| Crystal | Symmetry | System | Method | Remark | Result |
|---|---|---|---|---|---|
| tetragonal RaAgSH | P4/nmm | - | HSE06 | - | atomic volume 22 Å³/atom |
| monoclinic Sb₂Ga₂Se₃Te₃ | P2/m | - | TASK | - | electronic DOS in a window of about ±0.2 eV centered on the Fermi energy 0.313 states/eV per atom |
| NbCo3 | I4/mmm | at 6 GPa | PBEsol+DMFT | - | calculated electronic band gap 0.0 eV |
| AuPb | P63/mmc | on the lattice of AuSn | optB88-vdW | - | calculated electronic band gap 0.0 eV |
| Ru4IrPdGe2 | P-4m2 | on the lattice of Fe4IrPdGe2 | r²SCAN | - | electronic DOS in a window of about ±0.2 eV centered on the Fermi energy 0.568 states/eV per atom |
| cubic RhPt₃ | Pm-3m | -1.2% (001) biaxial strain | PET-OMat-S (machine-learned potential) | - | atomic volume 15 Å³/atom |
| triclinic HgGa₂O₂Se₂ | P1 | - | PBEsol | doubtful | ε(0) 14 |
| trigonal Ba₂CdZnO₂S₂ | P3m1 | - | HSE06 | - | calculated electronic band gap 3.3 eV |